- Y₃AlO (Pm3̄m, No. 221): r²SCAN, from the Fermi surface average plasma frequency 3.97 eV
- ZnMnSnO₄ (P4₁22, No. 91): r²SCAN+U crystal density 5.97 g cm⁻³, energy relative to the most stable decomposition products 11 meV per atom
- Ho3Cu2Ga4 (P3m1): DFT (r2SCAN) volume per atom 19.3 A^3/atom
- SrCaP₂ (P6̄2m, No. 189), temperature: 300, grain: 20, mass of: Sr, mass: 40.1: Boltzmann equation in r²SCAN, with Sr's mass set to 40.1 off-diagonal share of the phonon thermal conductivity at 300 K from r2SCAN Boltzmann transport with one atomic species assigned a different mass 7.00 %, four-phonon scattering fraction for heat-carrying modes at 300 K from the Boltzmann transport equation with r2SCAN and an altered atomic mass for one element 7.0 %, mean free path Λ_50 at which the normalized cumulative κ_lat reaches 0.5 (r²SCAN BTE, one element's mass modified, T = 300 K) 20.4 nm, lattice thermal conductivity along the a axis at 300 K from the Boltzmann transport equation in r2SCAN with the atomic mass of one element changed 4.40 W/(m·K), r2SCAN lattice thermal conductivity κ_lat in the b direction at 300 K from the Boltzmann transport equation with one element's mass altered 4.40 W/(m·K), phonon thermal conductivity in the c direction at 300 K from the BTE with r2SCAN force constants and one element assigned a different mass 4.25 W/(m·K)